Q: What does PBE give for In₂AlN₃ (P3̄m1)?
A: The calculated direct band gap is 0.945 eV.

Task: estimate the r2SCAN result for ZrNbTi₂Si₄ (Pmmm) (at 2.5 GPa).
Answer: cell volume per atom 15.4 Å³/atom

Task: estimate the GFN1-xTB (tight binding) result for zinc-blende AlP (F-43m) (-1.6% biaxial strain in the (001) plane).
Answer: cell volume per atom 21.1 Å³/atom

Task: estimate the Stillinger-Weber (force field) result for Hg4SeTe3 (R3m) (-3% biaxial strain in the (0001) plane).
Answer: cell volume per atom 31.2 Å³/atom